Simulation summary

1. intermetallic Ti2Pt2In (space group P4/mbm): PET-MAD-S 1.6 (machine-learned potential) formation enthalpy -0.86 eV per atom
2. zirconium tantalum selenide (Zr3TaSe8) (space group C2/m): r²SCAN+D3(BJ) formation enthalpy -1.39 eV per atom
3. InSb5Te9 (space group P3m1): PET-OMat-S (machine-learned potential) (remark: doubtful: it includes the strain energy of another functional's geometry) formation enthalpy -0.15 eV per atom
4. Sn4ZrS2Se8 (space group Cm): optB88-vdW (remark: doubtful: it includes the strain energy of another functional's geometry) formation enthalpy -0.51 eV per atom
5. Sc3ZnAl3Ge2 (space group P-62m): r²SCAN formation enthalpy -0.63 eV per atom
6. Ni2YSiP (space group I4mm): WC (remark: doubtful: it includes the strain energy of another functional's geometry) formation enthalpy -1.05 eV per atom
7. Hf4CN (space group Cmmm): LDA (remark: doubtful: it includes the strain energy of another functional's geometry) formation enthalpy -1.18 eV per atom
8. Ti3HfC2As2 (space group P3m1): r²SCAN+SOC (remark: doubtful: it includes the strain energy of another functional's geometry) formation enthalpy -1.05 eV per atom